DFT results

| compound | symmetry | functional | result |
|---|---|---|---|
| trigonal CaCl$_{6}$CsY | P312 | r2SCAN+rVV10 | nearest neighbours (Y–Cl) 2.64 Å; nearest neighbours (Ca–Cl) 2.73 Å; nearest neighbours (Cs–Cl) 3.44 Å |
| monoclinic Ta$_{4}$W$_{3}$ | Cm | r²SCAN | nearest neighbours (W–W) 2.74 Å; nearest neighbours (Ta–W) 2.75 Å |
| monoclinic CrPSSe$_{3}$ | C2/m | r2SCAN+rVV10 | nearest neighbours (P–S) 2.10 Å; nearest neighbours (P–Se) 2.18 Å; nearest neighbours (Cr–S) 2.48 Å |
| monoclinic Ag$_{5}$La$_{4}$Ru$_{2}$ | P2/m | r²SCAN | nearest neighbours (Ru–Ru) 2.52 Å; nearest neighbours (Ru–Ag) 2.78 Å; nearest neighbours (Ag–Ag) 2.82 Å; nearest neighbours (La–Ru) 2.85 Å |
| monoclinic CuPuS$_{3}$Sn | P2$_{1}$/m | r²SCAN | nearest neighbours (Cu–S) 2.33 Å; nearest neighbours (Sn–S) 2.67 Å; nearest neighbours (Pu–S) 2.79 Å |
| monoclinic Al$_{2}$F$_{7}$Fr | P2/m | r²SCAN | nearest neighbours (Al–F) 1.71 Å; nearest neighbours (Fr–F) 3.03 Å |
| RbTlAl2Cl8 | R-3 | r2SCAN+rVV10 | nearest neighbours (Al–Cl) 2.14 Å; nearest neighbours (Tl–Cl) 3.24 Å; nearest neighbours (Rb–Cl) 3.40 Å |
| monoclinic Cl$_{6}$KRbV | C2 | r2SCAN+U+rVV10 | nearest neighbours (V–Cl) 2.31 Å; nearest neighbours (K–Cl) 3.05 Å; nearest neighbours (Rb–Cl) 3.24 Å |